Simulation summary

We ran r2SCAN on Ga3N2As in P3m1 (+2% biaxial strain in the (10-10) plane) (remark: doubtful) and found that its energy relative to the unstrained cell is 8.891 meV/atom.
When SiSn in P-6m2 (-1% biaxial strain in the (0001) plane) is calculated with GFN1-xTB (tight binding), the energy relative to the unstrained cell is 2.046 meV/atom and the mean in-plane stress, positive in tension is -1.191 GPa.
When Cu2ZnSiS4 (CZSiS) in Pmn21 (+0.75% uniaxial strain along [001]) is calculated with PBEsol, the energy relative to the unstrained cell is 0.462 meV/atom and the uniaxial stress, positive in tension is 1.115 GPa.
We ran PET-OMAD-S (machine-learned potential) on CsTiO6Cl in P312 (+2.4% biaxial strain in the (0001) plane, other dimensions held) and found that its energy relative to the unstrained cell is 13.45 meV/atom and its mean in-plane stress, positive in tension is 5.657 GPa.
We ran SevenNet-l3i5 (machine-learned potential) on CsCl-type VRu (-1.5% biaxial strain in the (110) plane) and found that its energy relative to the unstrained cell is 4.488 meV/atom and its mean in-plane stress, positive in tension is -3.642 GPa.
When beta-plumbic oxide in P42/mnm (-1.5% uniaxial strain along [100]) is calculated with B3LYP, the energy relative to the unstrained cell is 0.365 meV/atom and the uniaxial stress, positive in tension is -0.809 GPa.
We ran r2SCAN+rVV10 on Hg2SnSiAs4 in I-4 (-1% biaxial strain in the (001) plane) and found that its energy relative to the unstrained cell is 1.253 meV/atom and its mean in-plane stress, positive in tension is -0.787 GPa.
We ran SevenNet-l3i5 (machine-learned potential) on rutile tin(IV) oxide (+2% biaxial strain in the (100) plane) and found that its energy relative to the unstrained cell is 7.428 meV/atom and its mean in-plane stress, positive in tension is 4.689 GPa.
We ran PBEsol on zinc-blende CdSe in F-43m (-2.4% uniaxial strain along [111]) and found that its energy relative to the unstrained cell is 3.135 meV/atom and its uniaxial stress, positive in tension is -1.374 GPa.
When CsRbV2N4 in F-43m (+2% uniaxial strain along [110]) is calculated with AM05, the energy relative to the unstrained cell is 2.432 meV/atom and the uniaxial stress, positive in tension is 2.261 GPa.
When lonsdaleite germanium (+3% uniaxial strain along [1-100], other dimensions held) is calculated with GFN1-xTB (tight binding), the energy relative to the unstrained cell is 7.616 meV/atom and the uniaxial stress, positive in tension is 3.249 GPa.
We ran r2SCAN+D3(BJ) on HfSnS4 in P-3m1 (+0.5% biaxial strain in the (0001) plane) and found that its energy relative to the unstrained cell is 0.539 meV/atom and its mean in-plane stress, positive in tension is 0.853 GPa.
We ran EAM (force field) on purple plague (gold dialuminide) (+2.4% biaxial strain in the (001) plane) and found that its energy relative to the unstrained cell is -4.381 meV/atom and its mean in-plane stress, positive in tension is -1.022 GPa.
We ran r2SCAN on GeSi7 in P-43m (+2.4% uniaxial strain along [111], other dimensions held) and found that its energy relative to the unstrained cell is 7.124 meV/atom and its uniaxial stress, positive in tension is 4.626 GPa.
We ran CHGNet 0.3.0 (machine-learned potential) on TiFe2Co2Au in Imm2 (-1% biaxial strain in the (001) plane) and found that its energy relative to the unstrained cell is 0.627 meV/atom and its mean in-plane stress, positive in tension is -0.852 GPa.
When TlSbTeO6 in P312 (+1% biaxial strain in the (0001) plane) is calculated with MACE-MPA-0 (machine-learned potential), the energy relative to the unstrained cell is 2.365 meV/atom and the mean in-plane stress, positive in tension is 2.170 GPa.